Relaxed structures from a DFT study of Ru on Ga's site in GaP (F-43m)

They can include metastable forms, forms that only their symmetry keeps from distorting, and reference structures, such as a clean host or a free molecule. Many lattices were held, and may come from another functional. Learned potentials proposed many of the starting structures, and made any amorphous part.

A supercell with the defect (107 Ga, 108 P and 1 Ru atoms, charge +1), relaxed in r2SCAN:
216
Lattice="0 0 16.3558 0 16.3559 0 -16.3559 0 0" pbc="T T T"
Ga -10.904 0.002 0.002
Ga -0.027 0.002 0.001
Ga -8.178 2.726 -0.001
Ga -2.722 2.7 0.004
Ga -13.631 2.753 0.001
Ga -16.33 5.447 0.004
Ga -5.451 5.449 0.003
Ga -8.176 8.179 0
Ga -2.723 8.177 0.003
Ga -10.903 10.905 0
Ga -5.452 10.902 0
Ga 0 10.904 -0.001
Ga -13.632 13.629 0.002
Ga -8.18 13.629 0
P -15.047 1.417 1.414
P -9.539 1.363 1.363
P -4.098 1.363 1.362
P -1.302 4.028 1.424
P -12.258 4.09 1.363
P -6.817 4.089 1.363
P -14.992 6.824 1.362
P -9.54 6.815 1.363
P -4.074 6.8 1.363
P -12.267 9.542 1.363
P -6.81 9.536 1.365
P -1.363 9.543 1.363
P -14.993 12.265 1.363
P -9.545 12.271 1.365
P -4.089 12.266 1.363
P -12.28 15.006 1.362
P -6.816 14.993 1.364
P -1.363 14.984 1.363
Ga -8.178 -0.001 2.726
Ga -2.726 0.001 2.699
Ru -16.35 2.719 2.733
Ga -10.896 2.726 2.726
Ga -5.461 2.726 2.726
Ga -13.632 5.451 2.699
Ga -8.178 5.453 2.726
Ga -10.909 8.173 2.721
Ga -5.445 8.171 2.729
Ga 0 8.186 2.726
Ga -13.629 10.904 2.726
Ga -8.178 10.903 2.724
Ga -2.727 10.904 2.726
Ga -10.909 13.635 2.729
Ga -5.447 13.635 2.722
Ga 0 13.621 2.726
Ga -13.632 0.002 2.75
Ga -2.722 5.447 2.752
P -1.314 1.416 4.036
P -15.047 4.039 4.035
P -12.26 1.363 4.089
P -6.817 1.363 4.089
P -9.539 4.089 4.089
P -4.098 4.09 4.09
P -12.28 6.802 4.09
P -6.816 6.815 4.088
P -1.364 6.824 4.09
P -14.993 9.543 4.089
P -9.545 9.537 4.088
P -4.089 9.541 4.088
P -12.267 12.266 4.089
P -6.811 12.271 4.088
P -1.363 12.265 4.089
P -14.993 14.985 4.089
P -9.541 14.993 4.088
P -4.077 15.005 4.09
Ga -5.453 0.002 5.45
Ga -10.904 5.449 5.45
Ga -13.632 8.179 5.45
Ga -2.723 13.63 5.45
Ga -16.332 0.002 5.45
Ga -13.632 2.702 5.45
Ga -8.178 2.726 5.453
Ga -2.726 2.753 5.451
Ga -5.459 5.458 5.458
Ga -0.027 5.451 5.451
Ga -8.179 8.179 5.452
Ga -2.732 8.184 5.458
Ga -10.903 10.903 5.452
Ga -5.453 10.905 5.452
Ga 0 10.904 5.453
Ga -13.624 13.624 5.457
Ga -8.177 13.63 5.452
Ga -10.899 16.35 5.457
P -14.993 1.363 6.823
P -9.541 1.363 6.815
P -4.077 1.362 6.802
P -12.28 4.09 6.802
P -6.816 4.088 6.815
P -1.363 4.089 6.824
P -14.992 6.802 6.802
P -9.544 6.813 6.813
P -4.09 6.816 6.816
P -12.269 9.539 6.813
P -6.816 9.541 6.814
P -1.363 9.542 6.815
P -14.993 12.267 6.815
P -9.54 12.267 6.814
P -4.087 12.269 6.813
P -12.266 14.992 6.816
P -6.813 14.994 6.813
P -1.364 15.006 6.802
Ga -8.177 0 8.178
Ga -2.723 0.002 8.178
Ga -10.909 2.722 8.173
Ga -5.447 2.731 8.173
Ga 0 2.726 8.186
Ga -13.632 5.449 8.178
Ga -8.179 5.452 8.179
Ga -2.732 5.458 8.184
Ga -10.904 8.178 8.178
Ga -5.454 8.18 8.18
Ga -0.005 8.172 8.173
Ga -13.63 10.903 8.178
Ga -8.178 10.904 8.178
Ga -2.726 10.905 8.179
Ga -16.353 13.635 8.173
Ga -10.902 13.628 8.18
Ga -5.452 13.63 8.178
Ga -13.624 16.35 8.184
P -12.267 1.363 9.541
P -6.811 1.364 9.537
P -1.363 1.363 9.543
P -14.993 4.089 9.543
P -9.545 4.087 9.537
P -4.089 4.088 9.542
P -12.269 6.813 9.538
P -6.815 6.814 9.542
P -1.363 6.815 9.542
P -14.994 9.537 9.537
P -9.541 9.541 9.54
P -4.088 9.541 9.542
P -12.268 12.266 9.541
P -6.814 12.267 9.54
P -1.361 12.271 9.537
P -14.993 14.993 9.541
P -9.54 14.994 9.541
P -4.087 14.994 9.538
Ga -10.903 0 10.905
Ga -5.452 0 10.903
Ga 0 -0.001 10.904
Ga -13.629 2.726 10.904
Ga -8.177 2.727 10.904
Ga -2.727 2.726 10.904
Ga -10.903 5.452 10.902
Ga -5.453 5.452 10.906
Ga 0 5.453 10.904
Ga -13.63 8.179 10.903
Ga -8.178 8.179 10.904
Ga -2.726 8.178 10.906
Ga -10.903 10.904 10.904
Ga -5.452 10.904 10.904
Ga -0.001 10.903 10.904
Ga -13.63 13.629 10.905
Ga -8.178 13.63 10.904
Ga -2.726 13.629 10.902
P -14.993 1.363 12.265
P -9.545 1.364 12.271
P -4.089 1.364 12.267
P -12.267 4.089 12.266
P -6.81 4.087 12.272
P -1.363 4.089 12.265
P -14.994 6.815 12.266
P -9.54 6.814 12.266
P -4.087 6.813 12.27
P -12.267 9.541 12.266
P -6.814 9.54 12.268
P -1.361 9.536 12.272
P -14.994 12.271 12.271
P -9.541 12.267 12.267
P -4.088 12.266 12.267
P -12.269 14.994 12.269
P -6.815 14.994 12.266
P -1.363 14.993 12.266
Ga -13.632 0.002 13.629
Ga -8.179 0 13.629
Ga -10.909 2.73 13.635
Ga -5.445 2.723 13.637
Ga 0 2.726 13.621
Ga -2.723 5.449 13.631
Ga -13.624 5.458 13.623
Ga -8.176 5.452 13.629
Ga -16.353 8.171 13.637
Ga -10.902 8.18 13.628
Ga -5.451 8.178 13.63
Ga -13.63 10.905 13.629
Ga -8.178 10.904 13.629
Ga -2.726 10.902 13.629
Ga -10.904 13.63 13.63
Ga -5.454 13.628 13.628
Ga -0.005 13.635 13.635
Ga -2.732 16.35 13.624
P -12.28 1.362 15.005
P -6.816 1.364 14.993
P -1.364 1.363 14.984
P -14.992 4.09 14.984
P -9.54 4.088 14.993
P -4.074 4.089 15.008
P -12.266 6.816 14.991
P -6.812 6.813 14.995
P -1.363 6.8 15.008
P -14.994 9.542 14.993
P -9.54 9.542 14.994
P -4.087 9.538 14.995
P -12.269 12.269 14.994
P -6.815 12.266 14.994
P -1.363 12.266 14.993
P -14.992 15.006 15.005
P -9.544 14.994 14.994
P -4.09 14.992 14.992
Ga -10.898 5.458 16.35
Ga -13.624 8.185 16.349
Ga -2.732 13.623 16.35
Ga -5.459 16.35 16.35
